Computed values

HSE06 ΔSCF on r²SCAN+rVV10 geometries gives a Cl atom (bonded to Ta, and to In of the surface) of intact adsorbed TaCl5 on amorphous InGaZnO4 with 6.9 OH groups/nm² (surface concentration Γ = 0.86 nm⁻²) (remark: not checked against measurements; one small patch, and a learned potential made the glass; the surface is metastable, as it has a lower form; at best metastable, as a reacted form is lower; a bond of the surface opens) a Cl 2p3/2 core-level binding energy shift ΔE_B referenced to Cl in the 2.27 Å Cl–Ta bond of the free TaCl5 molecule of -2.52 eV.

HSE06 ΔSCF on r²SCAN+rVV10 geometries predicts that a Cl atom (in Cl2HHfO; bonded to Hf; one of 2 alike) of the adsorbed product of the step O-HfCl3* + H2O → O-HfCl2(OH)* + HCl (earlier: HfCl4 binds at O-H and loses Cl as HCl) on amorphous HfO2 with 6.7 OH groups/nm² (surface concentration Γ = 0.84 nm⁻²) (remark: not checked against measurements; one small patch, and a learned potential made the glass; the product may have lower forms) has a Cl 2p3/2 core-level shift with respect to Hf-bound Cl in gaseous HfCl4 of -2.80 eV.

r²SCAN ΔSCF on r²SCAN+rVV10 geometries gives a Cl atom (bonded to Hf; accepting an H bond from O; Cl-Hf 2.41 Å; one of 2 alike) of intact adsorbed HfCl4 on α-cristobalite SiO2(101) surface with 4.9 single silanol groups per nm² (surface concentration Γ = 0.61 nm⁻²) (remark: not checked against measurements) a Cl 2p3/2 core-level shift with respect to Hf-bound Cl in gaseous HfCl4 of -1.71 eV, a Cl 2p3/2 initial-state shift vs. Hf-bound Cl in HfCl4(g) of -0.89 eV and a Cl 2p3/2 final-state shift (screening part only) vs. Hf-bonded Cl in HfCl4(g) of -0.82 eV.

HSE06 ΔSCF on r²SCAN+rVV10 geometries predicts that a Cl atom (in BCl2H5HfN3; bonded to B; one of 2 alike) of the adsorbed product of the step Hf-N-H* + BCl3 → Hf-N-BCl2* + HCl (earlier: HfCl4 binds at N-H and loses Cl as HCl, then NH3 replaces the grafted group's Cl with NH2, releasing HCl (three times)) on (0001) surface of β-Si3N4 with NH2 and NH coverages of 6.0 and 6.0 nm⁻² (surface concentration Γ = 0.67 nm⁻²) (remark: not checked against measurements; the product may have lower forms) has a Cl 2p3/2 core-level shift with respect to B-bound Cl in gaseous BCl3 of -4.73 eV.

RPBE ΔSCF on r²SCAN+rVV10 geometries predicts that a Cl atom (bonded to 3 Mo of the surface) of reacted SiMe3Cl (split into C3H9Si (on O) and Cl (on Mo)) on Mo(110) slab with a p(2×1) array of O adatoms in threefold-coordinated hollows (½ monolayer) (surface concentration Γ = 0.89 nm⁻²) (remark: not checked against measurements; other products may be lower) has a core-level Cl 2p3/2 binding-energy shift (relative to Cl bonded to Si in gaseous SiMe3Cl, after adding the adsorbate-free surface's work function) of -1.36 eV.

PBEsol ΔSCF on r²SCAN+rVV10 geometries predicts that a Cl atom (in ClSi; bonded to Si) of the adsorbed product of the step SiH2Cl2 → SiH2Cl* + Cl* on bare W(110) (coverage 0.88 per nm²) (remark: not checked against measurements; the product may have lower forms) has a Cl 2p3/2 core-electron binding energy shift (ΔCEBE) relative to Cl bound to Si in an isolated SiH2Cl2 molecule once the adsorbate-free substrate's work function is added of -2.13 eV.

r²SCAN ΔSCF on r²SCAN+rVV10 geometries predicts that a Cl atom (bonded to Si, and to Ru of the surface) of intact adsorbed SiMe2Cl2 on Ru(0001), with a quarter layer of O in hcp hollows (2×2) (coverage 0.99 per nm²) (remark: not checked against measurements; at best metastable, as a reacted form is lower) has a core-level Cl 2p3/2 binding-energy shift (relative to Cl bonded to Si in gaseous SiMe2Cl2, after adding the adsorbate-free surface's work function) of -0.91 eV, an initial-state part of the Cl 2p3/2 shift (relative to Cl bonded to Si in gaseous SiMe2Cl2, after adding the adsorbate-free surface's work function) of 1.51 eV and a final-state (screening) part of the Cl 2p3/2 shift (relative to Cl bonded to Si in gaseous SiMe2Cl2, after adding the adsorbate-free surface's work function) of -2.42 eV.

PBEsol ΔSCF on r²SCAN+rVV10 geometries gives a Cl atom (bonded to Al, and to Ru of the surface) of intact adsorbed AlMe2Cl on RuAl(110) (clean surface) (surface concentration Γ = 1.00 nm⁻²) (remark: not checked against measurements; at best metastable, as a reacted form is lower) a core-level Cl 2p3/2 binding-energy shift (relative to Cl bonded to Al in gaseous AlMe2Cl, after adding the adsorbate-free surface's work function) of -1.77 eV.

r²SCAN ΔSCF on r²SCAN+rVV10 geometries gives a Cl atom (bonded to Si; accepting an H bond from O; one of 2 alike) of intact adsorbed SiCl2 on hydroxylated α-Al2O3(0001) surface with 15.3 bridging OH groups per nm² (surface concentration Γ = 0.73 nm⁻²) (remark: not checked against measurements) a Cl 2p3/2 core-level shift with respect to Si-bound Cl in gaseous SiCl2 of -2.94 eV, a Cl 2p3/2 initial-state shift vs. Si-bound Cl in SiCl2(g) of -1.89 eV and a Cl 2p3/2 final-state shift (screening part only) vs. Si-bonded Cl in SiCl2(g) of -1.05 eV.

RPBE ΔSCF on r²SCAN+rVV10 geometries gives a Cl atom (in Cl3Ti; bonded to Ti, and to Si of the surface; one of 2 alike) of reacted TiCl4 (split into Cl3Ti (on Co and Si) and Cl (on Co and Si)) on uncovered (111) face of CoSi2 with a terminal silicon–cobalt–silicon trilayer (surface concentration Γ = 0.91 nm⁻²) (remark: not checked against measurements; other products may be lower) a Cl 2p3/2 core-electron binding energy shift (ΔCEBE) relative to Cl bound to Ti in an isolated TiCl4 molecule once the adsorbate-free substrate's work function is added of -2.14 eV.

RPBE ΔSCF on r²SCAN+rVV10 geometries predicts that a Cl atom (bonded to Al and 2 Ni of the surface) of reacted SiMeCl3 (split into CH3Cl2Si (on Ni) and Cl (on Al and Ni)) on bare NiAl(110) (coverage 1.08 per nm²) (remark: not checked against measurements; other products may be lower) has a core-level Cl 2p3/2 binding-energy shift (relative to Cl bonded to Si in gaseous SiMeCl3, after adding the adsorbate-free surface's work function) of -2.64 eV.

r²SCAN ΔSCF on r²SCAN+rVV10 geometries gives a Cl atom (in ClSi; bonded to Si) of reacted SiCl2 (split into ClSi (on Si) and Cl (on Si)) on clean Si(100)-p(2×2) surface with asymmetric dimers (surface concentration Γ = 0.85 nm⁻²) (remark: not checked against measurements; other products may be lower) a Cl 2p3/2 core-level shift with respect to Si-bound Cl in gaseous SiCl2 of -1.78 eV, a Cl 2p3/2 initial-state shift vs. Si-bound Cl in SiCl2(g) of 0.44 eV and a Cl 2p3/2 final-state shift (screening part only) vs. Si-bonded Cl in SiCl2(g) of -2.22 eV.

PBEsol ΔSCF on r²SCAN+rVV10 geometries predicts that a Cl atom (bonded to Mo, and to 2 Ni of the surface) of intact adsorbed MoCl5 on clean NiSi(010) (Pnma setting, b the shortest axis) (surface concentration Γ = 0.89 nm⁻²) (remark: not checked against measurements; the thin slab distorts; the surface is metastable, as it has a lower form; partly dissociated, with a bond stretched by over 18%; at best metastable, as a reacted form is lower) has a Cl 2p3/2 core-electron binding energy shift (ΔCEBE) relative to Cl bound to H in an isolated HCl molecule once the adsorbate-free substrate's work function is added of -4.35 eV.

RPBE ΔSCF on r²SCAN+rVV10 geometries predicts that a Cl atom (bonded to Si; Cl-Si 2.05 Å; one of 2 alike) of intact adsorbed Si2Cl6 on clean C54-TiSi2(001) (surface concentration Γ = 0.64 nm⁻²) (remark: not checked against measurements; the thin slab distorts; the surface is metastable, as it has a lower form; partly dissociated, with a bond stretched by over 18%; at best metastable, as a reacted form is lower; a bond of the surface opens; a charge-transfer final state, so the main line may lie higher) has a Cl 2p3/2 core-electron binding energy shift (ΔCEBE) relative to Cl bound to Si in an isolated Si2Cl6 molecule once the adsorbate-free substrate's work function is added of -2.85 eV.

PBEsol ΔSCF on r²SCAN+rVV10 geometries predicts that a Cl atom (in Cl2Si; bonded to Si) of reacted Si2Cl6 (split into Cl2Si (on Ir), Cl3Si (on Ir) and Cl (on Ir)) on bare Ir(111) (coverage 0.98 per nm²) (remark: not checked against measurements; other products may be lower) has a Cl 2p3/2 core-electron binding energy shift (ΔCEBE) relative to Cl bound to Si in an isolated Si2Cl6 molecule once the adsorbate-free substrate's work function is added of -1.93 eV.

r²SCAN ΔSCF on r²SCAN+rVV10 geometries predicts that a Cl atom (in Cl3Hf; bonded to Hf; one of 3 alike) of the adsorbed product of the step HfCl4 → HfCl3* + Cl* on bare Cu(111) slab (surface concentration Γ = 1.14 nm⁻²) (remark: not checked against measurements; the product may have lower forms) has a Cl 2p3/2 core-electron binding energy shift (ΔCEBE) relative to Cl bound to Hf in an isolated HfCl4 molecule once the adsorbate-free substrate's work function is added of -2.39 eV, an initial-state contribution to the Cl 2p3/2 core-level shift relative to Cl bonded to Hf in gas-phase HfCl4, with the work function of the adsorbate-free surface added of -0.14 eV and a final-state term of ΔBE(Cl 2p3/2) vs. Cl bonded to Hf in gas-phase HfCl4, after adding the work function Φ of the adsorbate-free surface of -2.25 eV.

PBEsol ΔSCF on r²SCAN+rVV10 geometries predicts that a Cl atom (bonded to Ta of the surface) of reacted ClF3 (split into Cl (on Ta) and 3 × F (on Ta)) on bare cubic TaN(100), distorted (coverage 0.65 per nm²) (remark: not checked against measurements; the thin slab distorts; the surface is metastable, as it has a lower form; the slab is probably too thin, so it may be 0.4 eV off; other products may be lower) has a ΔE_B(Cl 2p3/2) relative to Cl bound to 3 F in ClF3(g), with the adsorbate-free work function φ added to the Fermi-referenced E_B of -10.81 eV.

PBEsol ΔSCF on r²SCAN+rVV10 geometries predicts that a Cl atom (bonded to Al, and to Al of the surface) of intact adsorbed AlMe2Cl on AlN(10-10) (clean surface) (surface concentration Γ = 1.08 nm⁻²) (remark: not checked against measurements; at best metastable, as a reacted form is lower) has a core-level Cl 2p3/2 binding-energy shift (relative to Cl bonded to Al in gaseous AlMe2Cl) of -0.58 eV.

PBEsol ΔSCF on r²SCAN+rVV10 geometries gives a Cl atom (bonded to Hf; one of 4 alike) of intact adsorbed HfCl4 on hydrogen-passivated Si0.5Ge0.5(100)-2×1 surface (one H on each dimer atom) (surface concentration Γ = 0.82 nm⁻²) (remark: not checked against measurements; one random arrangement of the alloy) a Cl 2p3/2 core-level shift with respect to Hf-bound Cl in gaseous HfCl4 of -1.86 eV.